First-principles data

The (11-20) surface of CsRhSe2 (P-3m1) (11.6 Å film) was studied in vdW-DF2, where its surface energy equals 0.38 J/m2. Within r2SCAN, a (10-10) slab of Sc3IrO (R-3c) (5.3 Å thick) is found to have a surface energy of 1.43 J/m2. Within r²SCAN+rVV10, a (101) slab of NbNi4Al5 (P4/mmm) (8.4 Å thick) is found to have a surface energy of 2.67 J/m2. Within SCAN+rVV10, a (110) slab of HfZrAuAg (P4mm) (9.8 Å thick) (remark: doubtful: it includes the strain energy of another functional's geometry) is found to have a surface energy of 1.81 J/m2. Within PBEsol, a (10-10) slab of Sc4PtNi2Au (R-3m) (3.9 Å thick) is found to have a surface energy of 1.55 J/m2. Within PET-OMat-S (machine-learned potential), a (11-20) slab of SrPtZn (P6_3/mmc) (8.7 Å thick) is found to have a surface energy of 0.74 J/m2. A (10-10) slab of Mg2PdGa3 (P6_3/mmc) (4.5 Å thick) was studied in r2SCAN, where its surface energy equals 0.85 J/m2. Within PET-OMAD-S (machine-learned potential), a (100) slab of MgSO4 (I-4) (13.1 Å thick) is found to have a surface energy of 0.41 J/m2. Within PET-MAD-S 1.6 (machine-learned potential), the (001) surface of SrGeN2 (P21/c) (7.9 Å film) is found to have a surface energy of 1.29 J/m2. A (0001) slab of Y2Pt6P (R-3m) (11.3 Å thick) was studied in r2SCAN, where its surface energy equals 1.05 J/m2. A (110) slab of TaNiAl2 (P4/mmm) (10.0 Å thick) was studied in r2SCAN, where its surface energy equals 2.03 J/m2. Within HSE06, a (100) slab of NiBi4 (P4/nbm) (9.7 Å thick) (remark: doubtful: it includes the strain energy of another functional's geometry) is found to have a surface energy of 0.34 J/m2. The (110) surface of MgZrPd2 (Fm-3m) (6.9 Å film) was studied in EAM (force field), where its surface energy equals 1.35 J/m2. Within r2SCAN, a (100) slab of YB (Cmcm) (8.8 Å thick) is found to have a surface energy of 1.74 J/m2. A (110) slab of SrIn2I4 (C2/m) (13.3 Å thick) was studied in r2SCAN, where its surface energy equals 0.16 J/m2. A (110) slab of Cu2SiSeTe2 (Cmc2_1) (12.1 Å thick) was studied in PBEsol, where its surface energy equals 0.29 J/m2. Within PET-MAD-S 1.6 (machine-learned potential), the (10-10) surface of ZnPbF6 (R-3) (7.6 Å film) is found to have a surface energy of 0.72 J/m2. A (100) slab of CaAg2Ga (Pnma) (11.6 Å thick) was studied in LDA (remark: doubtful: it includes the strain energy of another functional's geometry), where its surface energy equals 1.12 J/m2. Within SevenNet-l3i5 (machine-learned potential), a (11-20) slab of Co4Pd (R-3m) (7.6 Å thick) is found to have a surface energy of 2.05 J/m2. Within MACE-MPA-0 (machine-learned potential), a (101) slab of Ti3MoCo2 (P4/mmm) (11.4 Å thick) is found to have a surface energy of 2.48 J/m2. A (010) slab of Fe2P2O7 (P2_1/c) (4.9 Å thick) was studied in CHGNet 0.3.0 (machine-learned potential), where its surface energy equals 0.35 J/m2. A (100) slab of FeIrPt6 (I4/mmm) (7.7 Å thick) was studied in PBEsol, where its surface energy equals 2.47 J/m2. The (101) surface of TlInF3 (I4/mmm) (12.7 Å film) was studied in SevenNet-l3i5 (machine-learned potential), where its surface energy equals 0.25 J/m2. Within HSE06, the (100) surface of Nb3WMo6 (P21/m) (15.0 Å film) (remark: doubtful: it includes the strain energy of another functional's geometry) is found to have a surface energy of 3.33 J/m2.